DFT results

- Ag4AuZn10 (C2/m): r2SCAN imaginary part of the dielectric constant due to interband transitions at 3 eV 10, imaginary part of the dielectric constant due to interband transitions at 5 eV 3.1
- Mg2Ir3Zn3 (Amm2): r2SCAN imaginary part of the dielectric constant due to interband transitions at 3 eV 7.5, imaginary part of the dielectric constant due to interband transitions at 5 eV 9.6
- Ti2PdPtCu2Ga2 (P-4m2): r2SCAN imaginary part of the dielectric constant due to interband transitions at 0.5 eV 1.8, imaginary part of the dielectric constant due to interband transitions at 0.75 eV 4.0, imaginary part of the dielectric constant due to interband transitions at 1 eV 42, imaginary part of the dielectric constant due to interband transitions at 1.25 eV 45, imaginary part of the dielectric constant due to interband transitions at 1.5 eV 28, imaginary part of the dielectric constant due to interband transitions at 2 eV 16
- ScRh6GeP3 (P-6): r2SCAN imaginary part of the dielectric constant due to interband transitions at 3 eV 15, imaginary part of the dielectric constant due to interband transitions at 5 eV 9.6
- Ti6ZnC4 (Cmcm): r2SCAN imaginary part of the dielectric constant due to interband transitions at 0.5 eV 51, imaginary part of the dielectric constant due to interband transitions at 0.75 eV 36, imaginary part of the dielectric constant due to interband transitions at 1 eV 25, imaginary part of the dielectric constant due to interband transitions at 1.25 eV 20, imaginary part of the dielectric constant due to interband transitions at 1.5 eV 18, imaginary part of the dielectric constant due to interband transitions at 2 eV 15
- Y3NiGe3 (C2/m): r2SCAN imaginary part of the dielectric constant due to interband transitions at 0.5 eV 46, imaginary part of the dielectric constant due to interband transitions at 0.75 eV 42, imaginary part of the dielectric constant due to interband transitions at 1 eV 31, imaginary part of the dielectric constant due to interband transitions at 1.25 eV 15, imaginary part of the dielectric constant due to interband transitions at 1.5 eV 14, imaginary part of the dielectric constant due to interband transitions at 2 eV 14
- Sc4RhAgAu2 (R-3m): r2SCAN imaginary part of the dielectric constant due to interband transitions at 0.5 eV 60, imaginary part of the dielectric constant due to interband transitions at 0.75 eV 26, imaginary part of the dielectric constant due to interband transitions at 1 eV 15, imaginary part of the dielectric constant due to interband transitions at 1.25 eV 10, imaginary part of the dielectric constant due to interband transitions at 1.5 eV 8.3, imaginary part of the dielectric constant due to interband transitions at 2 eV 6.4
- Ca2Ni4InAs3 (P-4m2): r2SCAN imaginary part of the dielectric constant due to interband transitions at 0.5 eV 49, imaginary part of the dielectric constant due to interband transitions at 0.75 eV 31, imaginary part of the dielectric constant due to interband transitions at 1 eV 24, imaginary part of the dielectric constant due to interband transitions at 1.25 eV 17, imaginary part of the dielectric constant due to interband transitions at 1.5 eV 14, imaginary part of the dielectric constant due to interband transitions at 2 eV 11
- SrCu6P2 (P4/mmm): r2SCAN imaginary part of the dielectric constant due to interband transitions at 0.5 eV 6.6, imaginary part of the dielectric constant due to interband transitions at 0.75 eV 8.5, imaginary part of the dielectric constant due to interband transitions at 1 eV 14, imaginary part of the dielectric constant due to interband transitions at 1.25 eV 23, imaginary part of the dielectric constant due to interband transitions at 1.5 eV 18, imaginary part of the dielectric constant due to interband transitions at 2 eV 12
- Pd2AgZn5 (I4/mmm): r2SCAN imaginary part of the dielectric constant due to interband transitions at 0.5 eV 49, imaginary part of the dielectric constant due to interband transitions at 0.75 eV 24, imaginary part of the dielectric constant due to interband transitions at 1 eV 19, imaginary part of the dielectric constant due to interband transitions at 1.25 eV 13, imaginary part of the dielectric constant due to interband transitions at 1.5 eV 9.5, imaginary part of the dielectric constant due to interband transitions at 2 eV 5.4
- Sc6As5S (C2/m): r2SCAN imaginary part of the dielectric constant due to interband transitions at 0.5 eV 0.90, imaginary part of the dielectric constant due to interband transitions at 0.75 eV 1.0, imaginary part of the dielectric constant due to interband transitions at 1 eV 3.3, imaginary part of the dielectric constant due to interband transitions at 1.25 eV 7.7, imaginary part of the dielectric constant due to interband transitions at 1.5 eV 9.3, imaginary part of the dielectric constant due to interband transitions at 2 eV 11
- BaTaS3 (Pm-3m): r2SCAN imaginary part of the dielectric constant due to interband transitions at 3 eV 11, imaginary part of the dielectric constant due to interband transitions at 5 eV 4.3
- Ca2Rh5Ga4 (Fmmm): r2SCAN imaginary part of the dielectric constant due to interband transitions at 3 eV 8.8, imaginary part of the dielectric constant due to interband transitions at 5 eV 4.9
- Pd15Sn4Sb (P4/mmm): r2SCAN imaginary part of the dielectric constant due to interband transitions at 0.5 eV 35, imaginary part of the dielectric constant due to interband transitions at 0.75 eV 37, imaginary part of the dielectric constant due to interband transitions at 1 eV 45, imaginary part of the dielectric constant due to interband transitions at 1.25 eV 61, imaginary part of the dielectric constant due to interband transitions at 1.5 eV 49, imaginary part of the dielectric constant due to interband transitions at 2 eV 33
- BaRh2Ge2 (I4/mmm): r2SCAN imaginary part of the dielectric constant due to interband transitions at 0.5 eV 27, imaginary part of the dielectric constant due to interband transitions at 0.75 eV 23, imaginary part of the dielectric constant due to interband transitions at 1 eV 19, imaginary part of the dielectric constant due to interband transitions at 1.25 eV 18, imaginary part of the dielectric constant due to interband transitions at 1.5 eV 23, imaginary part of the dielectric constant due to interband transitions at 2 eV 13
- Ni3ZnGa2 (P4/mmm): r2SCAN imaginary part of the dielectric constant due to interband transitions at 0.5 eV 29, imaginary part of the dielectric constant due to interband transitions at 0.75 eV 9.5, imaginary part of the dielectric constant due to interband transitions at 1 eV 6.2, imaginary part of the dielectric constant due to interband transitions at 1.25 eV 7.2, imaginary part of the dielectric constant due to interband transitions at 1.5 eV 8.8, imaginary part of the dielectric constant due to interband transitions at 2 eV 9.0